When the reaction Si-O + NH3 → Si-NH2 + H-O of one molecule with one Si-O bond in low-density non-crystalline SiO2 (one bond selected for low TS and product energies, r = 1.63 Å, CN(attacked Si) = 4 O, CN(leaving O) = 2 Si, angle at the leaving atom 160°) is calculated with r²SCAN+rVV10 (remark: not checked against measurements; the glass is a bond-switching model), the energy of the molecule beside the bond before it reacts (relative to the free gas and the empty glass) is -0.86 eV. When SiI3OCH(CH3)2(ads) on Ti5Si3(0001) with Si/Ti termination is calculated with rev-vdW-DF2 (remark: this method missed its lab check; the program warned about an electronic state; an adsorbate has partly split), the adsorption energy (negative if bound) is -3.32 eV and the formation energy (against CH4(g), H2O(g), SiH4(g), HI(g) and H2(g)) is -4.16 eV. We ran LAK on r²SCAN geometries on an O atom (bonded to 1 In and 2 Ga; 3.00 Å from the defect) at an O vacancy holding one H (charge -1; as H on metal; the missing O was bonded to 2 In and 1 Ga; nearest metals Ga at 1.9 Å, In at 2.2 Å, In at 2.3 Å, In at 3.0 Å and In at 3.6 Å) in amorphous indium gallium oxide with an atomic In:Ga ratio of 2:1 (remark: such values missed their lab check; a learned potential made the glass; it may ionize in a larger cell; metals trap two of the electrons, and in HSE06 such forms are almost never as stable as charge +1; includes a lasting rearrangement of the glass) and found that its quadrupole coupling C_Q of ¹⁷O is 5.65 MHz. We ran PBEsol on PtAl2 (No. 225) (cubic fluorite, compressed along [110] with the remaining strain components free to relax) (remark: not checked against measurements; in r2SCAN an instability sets in before the peak) and found that its ideal compressive strength (first peak of the true stress) is 3.70 GPa and its engineering compressive strain at the peak stress is 6.6 %. We ran LDA on zincblende Al0.75Sc0.25N containing substitutional Si (4.17 at.%, cation basis) and C (4.17 at.%, anion basis) (no applied stress, one SQS realization with cell contents Al34Sc12Si2C2N46) (remark: not checked against measurements) and found that its energy relative to the wurtzite phase is 92.3 meV per formula unit. We ran r2SCAN on the 12 O atoms (those within 4 Å of the defect) at an O vacancy (charge +2; the missing O was bonded to 2 In and 2 Zn; nearest metals Zn at 2.2 Å, In at 2.2 Å, Zn at 2.6 Å, In at 2.6 Å and Ga at 3.3 Å) in amorphous 5:1:6 indium-gallium-zinc oxide (remark: not checked against measurements; a learned potential made the glass; without the cell's charged background, about 0.2 eV higher per unit of positive charge) and found that its mean initial-state O 1s binding-energy shift (relative to the same atoms without the defect) is 0.19 eV. When an O atom (bonded to 3 In and 1 Zn; 3.78 Å from the defect) at an O vacancy with one H 2.2 Å away (charge -1; as H on metal; the missing O was bonded to 1 In and 3 Zn; the metals nearest to the vacant site are Zn at 1.5 Å, In at 1.9 Å, Zn at 2.4 Å, Zn at 2.5 Å and Zn at 3.7 Å) in amorphous 2:1:2 indium-gallium-zinc oxide is calculated with r2SCAN (remark: not checked against measurements; a learned potential made the glass; metals trap two of the electrons, and in HSE06 such forms are almost never as stable as charge +1; without the cell's charged background, about 0.2 eV higher per unit of positive charge; with the core hole its sign may differ), the initial-state O 1s binding-energy shift (relative to its element's mean in the defect-free film) is -0.08 eV and the initial-state O 1s binding-energy shift (relative to the same atom without the defect) is -0.22 eV. We ran HSE06 on r²SCAN geometries on an In atom (bonded to 5 O; 2.89 Å from the defect) at interstitial H (charge -1; as a hydroxyl; nearest metals Ga at 2.4 Å, Ga at 2.5 Å, Ga at 2.8 Å, In at 2.9 Å and In at 3.2 Å) in amorphous indium gallium oxide with an atomic In:Ga ratio of 1:2 (remark: such values missed their lab check, which had only other elements; a learned potential made the glass; metals trap two of the electrons, and in HSE06 such forms are almost never as stable as charge +1; includes a lasting rearrangement of the glass) and found that its quadrupole coupling C_Q of ¹¹⁵In is 158 MHz. We ran r2SCAN on a Zn atom (bonded to 4 O; 3.91 Å from the defect) at an O vacancy with one H 2.6 Å away (charge -1; as H on metal; the missing O was bonded to 3 In and 1 Zn; the metals nearest to the vacant site are In at 1.8 Å, Zn at 2.3 Å, In at 2.3 Å, In at 2.6 Å and Zn at 2.8 Å) in amorphous 2:1:3 indium-gallium-zinc oxide (remark: such values missed their lab check; a learned potential made the glass; it may ionize in a larger cell; metals trap two of the electrons, and in HSE06 such forms are almost never as stable as charge +1) and found that its quadrupole coupling C_Q of ⁶⁷Zn is -15.9 MHz and its field-gradient asymmetry η is 0.59. When an O atom (bonded to 1 Ga and 2 Zn; 3.50 Å from the defect) at interstitial H (charge -1; as a hydroxyl; nearest metals In at 2.6 Å, In at 2.6 Å, Ga at 2.7 Å, Ga at 2.8 Å and Ga at 3.0 Å) in amorphous 1:2:1 indium-gallium-zinc oxide is calculated with r2SCAN (remark: not checked against measurements; a learned potential made the glass; metals trap two of the electrons, and in HSE06 such forms are almost never as stable as charge +1; includes a lasting rearrangement of the glass; without the cell's charged background, about 0.2 eV higher per unit of positive charge; with the core hole its sign may differ), the initial-state O 1s binding-energy shift (relative to its element's mean in the defect-free film) is -0.13 eV and the initial-state O 1s binding-energy shift (relative to the same atom without the defect) is 0.10 eV. We ran r2SCAN on manganese diffusion via vacancies in Ru2Al3 (No. 139) (substituting for Al, as a complex with a vacant Al site) and found that its Bader charge of Mn (at the transition state) is 0.35 e, its magnetic moment of Mn (at the transition state) is 3.38 μB, its relaxation volume (at the transition state) is -6.0 Å³, its shortest Mn-Ru distance (at the transition state) is 2.52 Å and its shortest Mn-Al distance (at the transition state) is 2.56 Å. When the recoil ejection of GaF from the surface of rearranged form of fluorinated β-Ga2O3(010), with terminal F and bridging F (outward-normal kick to the whole GaF group incl. shared ligands, 2 Ga-O, 3 Ga-F and 1 F-Ga bonds to the surface, Ga 1.57 Å below the highest atom, 1.37 nm² cell, 0 K) is calculated with r2SCAN, the mean length of its Ga-O bonds to the surface (before the kick) is 2.00 Å, the mean length of its Ga-F bonds to the surface (before the kick) is 1.90 Å, the length of its F-Ga bond to the surface (before the kick) is 1.92 Å, the Ga-F bond length within the group (before the kick) is 1.87 Å, the total Bader charge of the group (before the kick) is 1.39 e and the Bader charge of the kicked Ga (before the kick) is 2.10 e. We ran r²SCAN with HSE06 band edges on Ir on Be's site in wurtzite BeO (P63mc) (in the growth that favours it most, with chemical potentials relative to the elements of 0 eV for Ir and -4.52 eV for Be) (remark: not converged with the cell's size; not checked against measurements) and found that its formation energy with Fermi level at valence band top (charge +1) is 2.75 eV, its formation energy with Fermi level at valence band top (charge 0) is 6.80 eV, its formation energy with Fermi level at valence band top (charge -1) is 12.45 eV, its formation energy with Fermi level at valence band top (charge -2) is 19.10 eV and its formation energy with Fermi level in mid gap is 6.80 eV. When polar orthorhombic (Pca21) ZrO2 with N on 1.56% of the anion sites and Cl on 1.56% of the anion sites (stress-free, Zr32O62NCl cell, single domain, axis 1 the long one and 3 along the polarization as counted from fluorite) is calculated with LDA (remark: not checked against measurements), the piezoelectric constant e33 is -1.73 C/m², the piezoelectric constant e31 is -1.23 C/m², the piezoelectric constant e32 is -1.71 C/m², the piezoelectric constant e15 is -0.20 C/m² and the piezoelectric constant e24 is 0.74 C/m². When one HCl molecule in GeSe2 (amorphous) (guest in the most stable position of one cell, its centre 1.82 Å from the nearest atom of the empty glass, nearest guest–host pair H–Se at 2.30 Å) is calculated with PBE0-D3(BJ) on r²SCAN+rVV10 geometries (remark: not checked against measurements; a learned potential made the glass; counted from a lower form of the glass), the solution energy (from the free gas, negative if bound) is -0.46 eV. We ran harmonic transition-state theory on optB88-vdW//rev-vdW-DF2 on the reaction NbI5* → NbI4* + I* on Si-terminated NbSi2(10-12) precovered with 3.3 N(CH3)2 per nm² (1.53 nm² cell) (remark: the same calculation in rev-vdW-DF2 missed its lab check on clean surfaces' barriers; the barrier may be too high, as the path starts above the reactants' lowest state; the saddle has no imaginary mode on a rigid slab; the surface itself rearranges; the layer rearranges into a higher form than its reference, and a lower one may exist; the search may have missed a lower arrangement of the layer; may be too fast, as any rise to the separated fragments isn't counted) and found that its log10 of the forward rate constant in s⁻¹ (200 °C) is 2.5, its log10 of the forward rate constant in s⁻¹ (300 °C) is 4.2, its log10 of the forward rate constant in s⁻¹ (400 °C) is 5.4 and its log10 of the reaction probability per collision from the gas (300 °C, if the layer doesn't block it) is 0.0. We ran r2SCAN on InP (P63mc) (wurtzite structure, in tension along [2-1-10], other stresses relaxed) and found that its distance between the In-P neighbours that the load stretches most (at 12.5% tensile strain) is 2.667 Å, its distance between the In-P neighbours that the load stretches most (at 15% tensile strain) is 2.694 Å, its distance between the In-P neighbours that the load stretches most (at 17.5% tensile strain) is 2.721 Å, its distance between the In-P neighbours that the load stretches most (at 20% tensile strain) is 2.749 Å, its distance between the In-P neighbours that the load stretches most (at 22.5% tensile strain) is 2.777 Å and its distance between the In-P neighbours that the load stretches most (at 25% tensile strain) is 2.804 Å. When a cerium-for-hafnium substitution in hafnon (HfSiO4) is calculated with r2SCAN, the distance from the Ce atom to its nearest neighbour, O (charge 0) is 2.22 Å, the displacement of the Ce atom from the lattice site (charge 0) is 0.01 Å, the distance from the Ce atom to its nearest neighbour, O (charge -1) is 2.29 Å and the displacement of the Ce atom from the lattice site (charge -1) is 0.02 Å. We ran r2SCAN on an excess nitrogen atom in a-TaC (one cell, most stable site, distances to neighboring Ta atoms 1.92, 2.05 and 2.06 Å, without ZPE correction) (remark: not checked against measurements; a site's energy may be too low, if the glass itself settled; a most stable site has a host atom moved to another place, and a lower one may have been missed; a learned potential made the glass) and found that its solution energy at the most stable site (per atom, from N2 gas) is -1.90 eV. When a Zn atom (bonded to 4 O at 1.95 to 2.00 Å) in amorphous indium zinc oxide with an atomic In:Zn ratio of 1:3 (undefected host, quenched structure no. 6) is calculated with HSE06 on r²SCAN geometries (remark: such values missed their lab check; a learned potential made the glass), the quadrupole coupling C_Q of ⁶⁷Zn is 24.3 MHz. When an O atom (bonded to 1 In and 2 Ga; 3.11 Å from the defect) at interstitial H (charge +1; as a hydroxyl; nearest metals Ga at 2.3 Å, Ga at 2.4 Å, Ga at 2.7 Å, Ga at 3.0 Å and Ga at 3.0 Å) in amorphous 1:4:1 indium-gallium-zinc oxide is calculated with r2SCAN (remark: such values missed their lab check; a learned potential made the glass), the quadrupole coupling C_Q of ¹⁷O is 2.99 MHz and the field-gradient asymmetry η is 0.71. We ran r2SCAN on nitrogen-doped polar orthorhombic Hf0.5Zr0.5O2 (space group Pca2_1), N on 3.12% of anion sites, compensating V_O on 1.56% of O sites ((001) film, -2% biaxial strain, one Hf16Zr16O61N2 SQS, lowest-barrier unconstrained switching path found, 32 f.u.) (remark: not checked against measurements; the path passes a structure below both polar states) and found that its switching barrier is 40.2 meV per formula unit. When silicon diffusion via vacancies in RuTi (No. 221) (substituting for Ti, as a complex with a vacant Ti site) is calculated with RPBE on r²SCAN geometries (remark: not checked against measurements; an upper bound; activation energies built on it missed their lab check), the migration barrier (in all three dimensions) is 2.51 eV and the top of the highest hop in which the guest moves (above the lowest guest-vacancy pair) is 1.66 eV. When solid Mo(C12H10N3)2(NtBu)2 (C12H10N3 has SMILES c1ccc(N=N[N-]c2ccccc2)cc1) (crystalline molecular solid, P21/c symmetry, primitive-cell Z = 4) is calculated with PBE0-D4//rev-vdW-DF2 (remark: the same calculation in rev-vdW-DF2 missed its lab check on differences between like compounds), the static sublimation energy (no vibrations) is 162.7 kJ/mol, the sublimation enthalpy at 298 K (estimated as the static energy minus 2RT) is 157.7 kJ/mol and the D4 dispersion part of the static sublimation energy is 187.4 kJ/mol. We ran r²SCAN+rVV10 on pyridine adsorbed on fluorinated rutile GeO2(110), with 5.6 terminal F and 5.6 bridging F per nm² (molecular adsorbate, areal density 0.93 nm⁻²) (remark: the gap nearly closes, so it's sensitive to the cell and method) and found that its shortest nonbonded distance from adsorbate C to surface F is 2.99 Å. We ran PW6B95-D3(BJ)//ωB97X-D3(BJ) on the complex of Rh(CH3)Cl2 with In(CH3)2Cl formed when RhCl3 and In(CH3)3 exchange ligands in the gas phase (singlet spin state) (remark: not checked against measurements; a ground state's spin is unsure) and found that its enthalpy at 298 K relative to the separated reactants is -308.4 kJ/mol. When Pd migration by the vacancy mechanism in Ta2C (P-3m1) (on Ta's site, paired with a vacancy of Ta) is calculated with optB86b-vdW on r²SCAN geometries (remark: not checked against measurements), the solute-vacancy binding energy (positive if they attract) is 0.76 eV. When the N recoil in BN (hexagonal BN structure, bonded to 3 B, 192-atom cell at 0 K, at r2SCAN+rVV10's lattice, kicked about 3° off [0001], 88° from pointing at a bonded neighbour, on a line that passes 0.2 Å from the B atom 3.2 Å ahead, one trajectory after a recoil of 32.6 eV) is calculated with r²SCAN molecular dynamics, the number of vacant B sites left is 0.00, the number of vacant N sites left is 1, the number of atoms left out of place (interstitial, shifted or on another element's site) is 2, the number of atoms that took a like atom's site is 0.00 and the final distance of the struck atom from its site is 2.6 Å. When an In atom (bonded to 6 O; 2.80 Å from the defect) at an O vacancy with one H 3.1 Å away (charge -1; as H on metal; the missing O was bonded to 4 In; the metals nearest to the vacant site are In at 1.7 Å, In at 1.9 Å, In at 2.2 Å, In at 3.1 Å and In at 3.7 Å) in amorphous 10:1:1 indium-gallium-zinc oxide is calculated with r2SCAN (remark: such values missed their lab check, which had only other elements; a learned potential made the glass; it may ionize in a larger cell; metals trap two of the electrons, and in HSE06 such forms are almost never as stable as charge +1), the quadrupole coupling C_Q of ¹¹⁵In is 325 MHz and the field-gradient asymmetry η is 0.50. We ran RPBE//rev-vdW-DF2 on *Rh(CH2CHCH2)3 + *O → *Rh(CH2CHCH2)2(CH2CHCH) + *OH on Rh(100) (remark: a bond is so stretched that an adsorbate may be little more than its pieces; the barrier may be far too high, as the path may not begin at the reactant's lowest pose) and found that its activation barrier from the separately adsorbed reactants is 0.80 eV. We ran r2SCAN on the recoil ejection of Hf from the surface of amorphous HfO2 with 6.7 OH per nm², then modified (OH replaced by Br: 3.3 per nm²) (kick along the outward normal to the Hf atom, which has 5 Hf-O and 2 Hf-Br bonds to the surface and lies 3.55 Å below the highest atom, 1.19 nm² cell at 0 K) (remark: not checked against measurements; a learned potential made the glass) and found that its frozen-atom removal energy (to take neutral Hf far away with every atom frozen) is 23.61 eV. When the transition state for diffusion of B into the Si-terminated C49-TiSi2(021) surface (axes a < c < b, 1.2 B atoms/nm², between its most stable site up to 2.37 Å deep and that 2.37 to 4.73 Å deep) is calculated with rev-vdW-DF2 (remark: the real surface would probably be partly covered by its own adatoms; the saddle leads to a state with a displaced host atom), the vibrational frequency of B in the fixed host (lower of two modes across the path) is 436 cm⁻¹ and the vibrational frequency of B in the fixed host (higher of two modes across the path) is 824 cm⁻¹.